Simulation summary

With r²SCAN, we obtain for In4GaAl3As8 in P-4m2 an electron effective mass of 0.07 m0.
Calculations on Cs2KRbAgAuP2 in P1 with PBEsol (remark: doubtful) yield an electron effective mass of 0.32 m0.
With MS2, we obtain for Ga2InP2Sb in Imm2, #44 an electron effective mass of 0.07 m0.
Calculations on In4S5Se in Cm, #8 with HSE06+D3(BJ) (remark: doubtful) yield an electron effective mass of 0.38 m0.